Task: estimate the r2SCAN result for YCoZn₁₁ (space group C2/m).
Answer: log moment slope with log volume 1.81 and hydrostatic bulk modulus 97.2 GPa

Q: What does r2SCAN give for La8Rh2C (space group C2/m)?
A: The log moment slope with log volume is 2.86 and the hydrostatic bulk modulus is 16.8 GPa.

Task: estimate the r2SCAN+U result for Ca₂CrReO₆ (space group P2₁/c).
Answer: log moment slope with log volume 0.39 and hydrostatic bulk modulus 188 GPa

Q: What does r2SCAN give for V₆GaSn (space group Pm3̄)?
A: The log moment slope with log volume is 2.57 and the hydrostatic bulk modulus is 125 GPa.